Calculated properties

Calculations on gamma-cesium tin tribromide with r2SCAN+rVV10 yield a bulk modulus B of 22 GPa.
With DFT (r2SCAN), we obtain for As1 B7 O12 in No. 144 a bulk modulus B of 42 GPa.
Calculations on Co2 La1 Li1 O5 in No. 11 with DFT (r2SCAN) yield a bulk modulus B of 157 GPa.
With DFT (LDA), we obtain for Ag8 Re1 Sb7 Te16 in No. 166 a bulk modulus B of 66 GPa.
Calculations on DyMo6Se8 in R-3 with DFT (r2SCAN) yield a bulk modulus B of 81 GPa.
With DFT (r2SCAN), we obtain for Na2PtO2 in Immm a bulk modulus B of 79 GPa.
Calculations on As3 Ir2 Te1 in No. 4 with DFT (r2SCAN) yield a bulk modulus B of 158 GPa.
Calculations on Al1 Ca1 Pd4 in No. 123 with DFT (r2SCAN) yield a bulk modulus B of 120 GPa.
Calculations on lithium metavanadate in No. 15 with r2SCAN+U yield a bulk modulus B of 20 GPa.
With DFT (r2SCAN), we obtain for As2 S1 Se1 Si4 Zr4 in No. 129 a bulk modulus B of 113 GPa.
Calculations on Mg3 Mo7 O24 in No. 4 with r2SCAN+U yield a bulk modulus B of 25 GPa.
Calculations on As3 Ga5 Te3 in No. 157 with DFT (r2SCAN) yield a bulk modulus B of 47 GPa.
Calculations on Co3 Ge5 Re1 Te3 in No. 7 with DFT (r2SCAN) yield a bulk modulus B of 103 GPa.
Calculations on Ag1 Ba2 Bi1 O6 in No. 225 with r2SCAN+rVV10 yield a bulk modulus B of 125 GPa.
Calculations on Cu2HgO4 in P-1 with DFT (r2SCAN) yield a bulk modulus B of 57 GPa.
With DFT (r2SCAN), we obtain for NaMgAlH6 in P-31c a bulk modulus B of 33 GPa.